formula  symmetry  system  functional  remark  result
SrNiF₆  R3̄, No. 148  -  PBEsol  -  lowest optical phonon at the zone centre (negative if imaginary) 98.69 cm⁻¹; mean electronic relative permittivity 3.033; long-wavelength refractive index (mean over directions) 1.742
Ge3P4  P-43m  -  PET-OMat-S (machine-learned potential)  -  volume 20.8 Å³/atom
Li₃Pb  Fm3̄m, No. 225  at 3 GPa  AM05  -  density of states within about 0.2 eV of the Fermi level 0.290 states/eV per atom; mean Fermi velocity 9.084 10⁵ m/s
Hf₅Co  P4/mmm, No. 123  -  HISS  -  calculated band gap 0.00 eV
YSc₄  I4/mmm, No. 139  -  PBEsol  -  elastic constant C33 66.74 GPa; elastic constant C44 34.93 GPa; Poisson's ratio (Hill average) 0.296; longitudinal speed of sound in a polycrystal 4.819 km/s; transverse speed of sound in a polycrystal 2.594 km/s; elastic Debye temperature 295.0 K
L12 Pt3In  Pm-3m  -  optB88-vdW  -  lowest optical phonon at the zone centre (negative if imaginary) 93.01 cm⁻¹
MnPt₃Ga₂  P3̄m1, No. 164  -  HSE06  not the ground state  volume 15.1 Å³/atom
MgCo₃Mn₆O₁₆  P3m1, No. 156  -  SevenNet-l3i5 (machine-learned potential)  not the ground state  transverse speed of sound in a polycrystal 3.058 km/s; elastic Debye temperature 464.0 K